InGaZnO$_4$ quenched into the amorphous state at 3 K ps⁻¹, O atom (bonded to 3 In and 1 Zn; 3.29 Å from the defect) at interstitial H (charge -1; as H on metal; nearest metals In at 1.8 Å, Ga at 1.9 Å, Ga at 2.5 Å, Ga at 2.8 Å and In at 3.8 Å); DFT-r2SCAN (remark: such values missed their lab check; a learned potential made the glass; usually not the lowest form at this charge; includes a lasting rearrangement of the glass); quadrupole coupling C_Q of ¹⁷O: -2.93 MHz; field-gradient asymmetry η: 0.36